Simulation summary

crystal	symmetry	case	method	calculated Eg (direct) [eV]	measured
rutile SnO2	P42/mnm	-	QSGW	3.929	band gap 3.6 eV (n-type)
MgCdSSe	P3m1	+3% biaxial strain in the (0001) plane, other dimensions held	evGW0@r2SCAN	2.527	-